First-principles data

According to r2SCAN+rVV10, amorphous La78Ta14Zr8 oxide (remark: a learned potential made the glass) has a mass per unit volume of 6.46 g cm⁻³.

According to r2SCAN+rVV10, amorphous 74.2HfO₂·15.1La₂O₃·10.7Al₂O₃ (remark: a learned potential made the glass) has a mass per unit volume of 7.69 g cm⁻³.

According to r2SCAN+rVV10, amorphous 50ZrO₂·25PbO·25TiO₂ (remark: a learned potential made the glass) has a mass per unit volume of 5.87 g cm⁻³.

At the r2SCAN+rVV10 level, a-Ge₂₅Te₇₅ (remark: a learned potential made the glass) shows a density (d) of 5.431 g cm⁻³, a Young's modulus E of 20.488 GPa, a mean coordination number of 2.577, a mean bond length of 2.703 Å and a formation energy per atom (E_form) of 0.068 eV per atom.

At the DFT (r2SCAN) level, Co₄₈Fe₃₀P₂₂ metallic glass (remark: a learned potential made the glass) shows a mass per unit volume of 7.65 g cm⁻³.

According to DFT (r2SCAN), a-W₄₆Ta₂₉Co₁₀N₁₅ (remark: a learned potential made the glass) has a mass per unit volume of 16.2 g cm⁻³.

At the r2SCAN+rVV10 level, amorphous Ta75Ba17Hf8 oxide (remark: a learned potential made the glass) shows a density (d) of 7.549 g cm⁻³, a Young's modulus E of 80.856 GPa, a mean coordination of the cations of 6.208, a mean bond length of 2.178 Å and a formation energy per atom (E_form) of -3.168 eV per atom.

At the r2SCAN+rVV10 level, a-Ge₁₈Te₂₇Se₂₉S₂₆ (remark: a learned potential made the glass) shows a density (d) of 4.205 g cm⁻³, a Young's modulus E of 15.688 GPa, a mean coordination number of 2.390, a mean bond length of 2.416 Å and a formation energy per atom (E_form) of -0.086 eV per atom.

According to a learned potential, amorphous Ge40Ga14S23Te23 has a mass per unit volume of 4.603 g cm⁻³, a number density n of 36.696 atoms/nm³ and a mean coordination number of 3.252.

According to r2SCAN+rVV10, amorphous 46Al₂O₃·38.7HfO₂·15.3Nb₂O₅ (remark: a learned potential made the glass) has a density (d) of 5.211 g cm⁻³, a Young's modulus E of 130.471 GPa, a mean coordination of the cations of 5.276, a mean bond length of 1.932 Å and a formation energy per atom (E_form) of -3.243 eV per atom.

At the r2SCAN+rVV10 level, a-Ga₁₃As₂₅Se₆₂ (remark: a learned potential made the glass) shows a density (d) of 4.501 g cm⁻³, a Young's modulus E of 20.903 GPa, a mean coordination number of 2.620, a mean bond length of 2.421 Å and a formation energy per atom (E_form) of -0.202 eV per atom.

At the r2SCAN+rVV10 level, amorphous Si67Ba33 oxide (remark: a learned potential made the glass) shows a mass per unit volume of 3.70 g cm⁻³.

At the r2SCAN+rVV10 level, a-Ge₁₀As₅Te₈₅ (remark: a learned potential made the glass) shows a mass per unit volume of 5.51 g cm⁻³.

According to r2SCAN+rVV10, amorphous Zn39Sn37In24 oxide (remark: a learned potential made the glass) has a density (d) of 6.418 g cm⁻³, a Young's modulus E of 110.086 GPa, a mean coordination of the cations of 5.218, a mean bond length of 2.069 Å and a formation energy per atom (E_form) of -1.701 eV per atom.

At the r2SCAN+rVV10 level, a-Al₀.₇₁Hf₀.₂₉O₁.₅₀₁N₀.₀₉₆ (remark: a learned potential made the glass) shows a density (d) of 5.529 g cm⁻³, a Young's modulus E of 154.530 GPa, a mean coordination of the cations of 5.143, a mean bond length of 1.927 Å and a formation energy per atom (E_form) of -3.238 eV per atom.

According to r2SCAN+rVV10, amorphous 75TiO₂·25Bi₂O₃ (remark: a learned potential made the glass) has a mass per unit volume of 6.18 g cm⁻³.